crystal & case & theory & remark & binding energy of the W 4f7/2 photoemission line (zero at the Fermi level, calibrated using one measured line) [eV] & W 4f7/2 core-level shift with respect to the substrate line [eV] \\
\hline
bare W(110) & surface W atom (bonded to H and 10 W, and to C and Si of the adsorbate; 0.1 Å above the adsorbate-free surface's top heavy atom; one of 2 alike) beside the adsorbed product of the step SiMe3(NMe2) → SiMe3* + NMe2*, coverage 0.88 per nm² & RPBE ΔSCF on r2SCAN+rVV10 geometries & its lab check passed, but had no case like this; the product may have lower forms & 31.32 & -0.07 \\